Calculated properties

HSE06+BSE gives CaTiF6 [Fm-3m] (+2% uniaxial strain along [110], other dimensions held) a binding energy of the lowest direct exciton of 3.787 eV, an energy of the lowest bright exciton of 4.437 eV and a refractive index at 589 nm with excitons of 1.561.